Cd2SeS (P-4m2, No. 115) by PBE+D3(BJ) (remark: doubtful: it includes the strain energy of another functional's geometry) -> CdS–CdSe mixing energy (F-43m endmembers as reference) 5.245 meV atom⁻¹